First-principles data

gallium(III) antimonide, -1.2% equibiaxial strain in (111) by DFT-PBEsol -> atomic volume 27.9 Å3/atom
galena (lead monosulfide) (Fm3̄m) by rVV10 -> heat of formation -0.70 eV per atom [lab value: formation enthalpy = -100.4 kJ/mol (298 K)]
Zr2RuZn (P4/mmm) by DFT-HSE06 -> elastic stiffness constant C33 194.5 GPa, elastic stiffness constant C44 67.58 GPa, VRH Poisson's ratio 0.290, longitudinal sound velocity vl (polycrystalline) 5.470 km/s, polycrystalline transverse sound velocity 2.977 km/s, elastic Debye temperature θD 378.5 K
Br₂Fr₂K₂O (I4/mmm), lattice parameters set to Fr₂K₂OI₂ values by r2SCAN+D3(BJ)-ATM -> calculated direct band gap 1.395 eV
Ca₂IO₆Tl (R3) by DFT-r2SCAN -> lowest ω_opt(Γ) (< 0 if imaginary) 66.05 cm-1
SbSeTe (C2/m) by DFT-PBEsol (remark: without LO-TO splitting) -> highest Γ-point phonon frequency 206 cm-1
B₂NP (I4̄2d), [100] axis strained uniaxially by -1% by DFT-PBEsol -> calculated direct band gap 2.194 eV
YHfAg4 (Cmmm) by DFT-r2SCAN -> heat of formation -0.14 eV per atom
trigonal lithium metaniobate, -1% equibiaxial strain in (0001) by DFT-r2SCAN -> cell parameter a 5.086 Å, lattice constant c 13.97 Å, density 4.708 g/cm3, ⟨dNN⟩ 1.905 Å, minimum distance from O to its nearest neighbors 1.876 Å, maximum distance from O to its first-shell neighbors 2.227 Å [lab value: unstrained LiNbO3 (R3c): density = 4700 kg/m³ (single crystal, trigonal 3m); unstrained LiNbO3 (trigonal, R3c): a = 5.15 Å (298 K)]
Ga2NSb (Pmc21), +2.4% uniaxial strain along [100] by DFT (LDA) -> calculated VBM–CBM gap 0.00 eV
BaCaNi2Si2 (P4mm) by DFT-PBEsol -> B0 28 GPa
Al₂AsIn₂N₂P (Pmm2), +2% equibiaxial strain in (100) by DFT-r2SCAN -> atomic volume 18.2 Å3/atom